DFT results

[r2SCAN on r2SCAN+rVV10 geometries] substrate-free HfO2 film with a thickness of 6 cation layers, cut parallel to the (001) plane of the polar Pca21 crystal, polar axis c, 1×2 cell, with 2 × (OH⁻ added on the positive face and H⁺ added on the negative face), doped with 1 La for Hf and 1 interstitial H per 52 Å² cell, dopants in the outermost cation layer at the polarization's negative face (remark: the same calculation in r2SCAN+rVV10 missed its lab check): segregation energy E_seg relative to the centre of the film (negative if favourable) = -2.296 eV per La